H2LiP3 (Cc, No. 9) | r2SCAN meta-GGA | atomic volume 17.1 Å³/atom
As2S4Sn3Te2 (R-3m, No. 166) | r2SCAN+rVV10 | atomic volume 24.8 Å³/atom
AgAlBeCdS4 (I-4, No. 82) | r2SCAN+rVV10 | atomic volume 19.9 Å³/atom
Ba2O6SrTe (R-3, No. 148) | r2SCAN+rVV10 | atomic volume 15.7 Å³/atom
CdLaO6SbSr (Pc, No. 7) | HSEsol | atomic volume 13.5 Å³/atom
Bi2ScZr (Pnnm, No. 58) | r2SCAN+rVV10 | atomic volume 27.1 Å³/atom
Hf3In2N2 (C2/m, No. 12) | r2SCAN meta-GGA | atomic volume 16.4 Å³/atom
NaPSn (R3m, No. 160) | r2SCAN+rVV10 | atomic volume 25.3 Å³/atom
Ge4InNaNi30Zn20 (C2/m, No. 12) | r2SCAN meta-GGA | atomic volume 11.8 Å³/atom
In6MoO12 (R-3) | r2SCAN meta-GGA | atomic volume 12.3 Å³/atom
N6Ti9Zn8 (P-3, No. 147), no spin | r2SCAN meta-GGA | atomic volume 12.1 Å³/atom
Cd3CuGdHg7Se8Te4 (P1, No. 1) | r2SCAN+rVV10 | atomic volume 30.4 Å³/atom